{"compound": "amorphous phase of InGaZnO4 (270 K/ps quench)", "system": "Ga atom (bonded to 4 O; to 5 O without the defect; 3.95 Å from the defect) at an O vacancy holding one H (charge -1; as H on metal; the missing O was bonded to 2 In and 2 Ga; nearest metals Ga at 2.1 Å, In at 2.4 Å, Ga at 2.4 Å, In at 2.8 Å and In at 3.2 Å)", "method": "r²SCAN", "remark": "such values missed their lab check; a learned potential made the glass; it may ionize in a larger cell; metals trap two of the electrons, and in HSE06 such forms are almost never as stable as charge +1; includes a lasting rearrangement of the glass; the sign means little, as η is near 1", "⁷¹Ga quadrupolar coupling constant C_Q [MHz]": 19.3, "EFG tensor asymmetry": 0.95}